Calculations on TiSiCO6 (space group P2, No. 3) with DFT-PBEsol (remark: doubtful) yield a mh* (harmonic average over directions) of 1.958 m_0. Calculations on ordered Sn0.25Si0.25Ge0.5O2 (space group C2, No. 5) with r2SCAN+D3(BJ) yield a mh* (harmonic average over directions) of 3.156 m_0. Calculations on Ti2N2O (space group Cc) with DFT (LDA) yield a mh* (harmonic average over directions) of 1.061 m_0. Experiment gives Sb2Te3 (R-3m) a hole mass of 0.34 m_e (trigonal, density-of-states). Calculations on rhombohedral antimony telluride with r2SCAN+D3(BJ) yield a mh* (harmonic average over directions) of 0.075 m_0. With GLLB-SC, we obtain for BiSbSeTe2 (space group R3m) (remark: doubtful: the gap is so narrow that the bands may be inverted) a mh* (harmonic average over directions) of 0.098 m_0. With PBEsol+D3(BJ), we obtain for Sn2GeSSe5 (space group Cm, No. 8) a mh* (harmonic average over directions) of 0.933 m_0. Calculations on a 2D sheet of ordered W0.5Mo0.5S1.5Se0.5 (space group Cm, No. 8) (thickness of 2 layers) with rev-vdW-DF2 yield a mh* (harmonic average over directions) of 1.253 m_0. With PBE+D3(BJ), we obtain for a 2D sheet of ordered GaSe0.5S0.5 (space group P63mc, No. 186) (thickness of 3 layers) a mh* (harmonic average over directions) of 3.531 m_0. Calculations on SnGeSi4O12 (space group C2, No. 5) with TPSS (remark: doubtful) yield a mh* (harmonic average over directions) of 3.158 m_0. With DFT-r2SCAN, we obtain for Ag2GeS3 (space group Cmc21, No. 36) a mh* (harmonic average over directions) of 0.972 m_0. With rev-vdW-DF2, we obtain for a 2D sheet of 2H-molybdenum ditelluride (thickness of 2 layers) (remark: doubtful) a mh* (harmonic average over directions) of 2.614 m_0. Calculations on ordered Mg0.5Zn0.5SiO3 (space group C2/c, No. 15) with DFT-PBE yield a mh* (harmonic average over directions) of 4.918 m_0. With PBE+D3(BJ), we obtain for a 2D sheet of Bi2OS2 (space group P4/nmm, No. 129) (1L nanosheet) a mh* (harmonic average over directions) of 0.107 m_0. With DFT (LDA), we obtain for a 2D sheet of lead metavanadate (space group C2/m, No. 12) (1L nanosheet) a mh* (harmonic average over directions) of 3.637 m_0. Calculations on half-Heusler SnAuSc (space group F-43m, No. 216) with DFT-r2SCAN (remark: doubtful: the gap is so narrow that the bands may be inverted) yield a mh* (harmonic average over directions) of 0.309 m_0. With DFT-PBE, we obtain for Ga3In2AlN6 (space group C2/m, No. 12) a mh* (harmonic average over directions) of 0.599 m_0 and a highest zone-center phonon frequency of the computed cell of 612.8 1/cm. With rev-vdW-DF2, we obtain for ZnPS3 (space group C2/m, No. 12) a mh* (harmonic average over directions) of 0.653 m_0. Calculations on Sc2Ga4InYN8 (space group I-4m2, No. 119) with DFT-PBEsol yield a mh* (harmonic average over directions) of 1.473 m_0 and an energy of mixing ΔE_mix (reference states: InGa2ScN4 and YGa2ScN4, both in space group P-42m) of 2.186 meV atom⁻¹. Calculations on LuLa3O6 (space group Cm, No. 8) with DFT-PBE (remark: doubtful) yield a mh* (harmonic average over directions) of 3.284 m_0. With DFT-PBE, we obtain for ordered Mg0.25Cd0.25Zn0.25Hg0.25Te (space group Aem2, No. 39) a mh* (harmonic average over directions) of 0.158 m_0 and an energy of mixing ΔE_mix (reference states: MgCdHg2Te4 and MgCdZn2Te4, both in space group Pmm2) of -1.751 meV atom⁻¹. Calculations on AlGa2PAs2 (space group P3m1, No. 156) with PBE+D3(BJ) yield a mh* (harmonic average over directions) of 0.155 m_0. With DFT (LDA), we obtain for a sheet of SnSSe (space group P21/m) (1 layer) a mh* (harmonic average over directions) of 0.473 m_0. Calculations on HfZnO2F2 (space group Cm, No. 8) with DFT-PBE (remark: doubtful) yield a mh* (harmonic average over directions) of 3.107 m_0. Calculations on La2AlGaO6 (space group R-3) with DFT-PBE (remark: doubtful) yield a mh* (harmonic average over directions) of 1.652 m_0. With DFT-PBE, we obtain for ordered In0.375Ga0.375Al0.25N (space group Cm, No. 8) a mh* (harmonic average over directions) of 0.398 m_0. With DFT (LDA), we obtain for ordered YAl1.5In1.5N4 (space group Cmm2, No. 35) a mh* (harmonic average over directions) of 1.464 m_0. With DFT-PBEsol, we obtain for ordered Mg0.5Cd0.5B2H8 (space group Cmm2, No. 35) a mh* (harmonic average over directions) of 1.797 m_0. Calculations on a 2D sheet of SnCdS2 (space group R3m, No. 160) (thickness of 2 layers) with PBE+D3(BJ) yield a mh* (harmonic average over directions) of 0.273 m_0. Calculations on ordered TiSn0.5Ge0.5O4 (space group P-1, No. 2) with DFT-PBE yield a mh* (harmonic average over directions) of 1.935 m_0. With DFT-PBEsol, we obtain for MoMgPb2O6 (space group I4/m, No. 87) (remark: doubtful) a mh* (harmonic average over directions) of 0.673 m_0. With DFT (LDA), we obtain for NbTaScLaO8 (space group C2, No. 5) (remark: doubtful) a mh* (harmonic average over directions) of 2.095 m_0. With DFT-PBE, we obtain for GeHfSiN4 (space group Pm, No. 6) (remark: doubtful) a mh* (harmonic average over directions) of 1.580 m_0.